r2SCAN meta-GGA run on Ba2Ga3Si (Fmmm) finished: mean Bader charge on barium atoms = 1.22 e, mean Bader charge on gallium atoms = -0.51 e, mean Bader charge on silicon atoms = -0.91 e
r2SCAN meta-GGA run on Au8SnZn2 (C2/m) finished: real dielectric function ε_1(633 nm) = -17, imaginary dielectric function ε_2(633 nm) = 15